First-principles data

a-HfO2 with a surface OH coverage of 6.7 per nm², reaction O-H* + HfCl4 → O-HfCl3* + HCl at a full inhibitor layer of pinacolborane (bound by HBpin + H* → BC6H12O2* + H2; 3.3 per nm²), less one molecule per cell,, 1.19 nm² cell; optB88-vdW//r2SCAN+rVV10 (remark: not checked against measurements; one patch of a glass that a learned potential made); energy change of reaction from isolated reactants to adsorbed products -0.95 eV; reaction energy from the separated reactants to the separated products -0.60 eV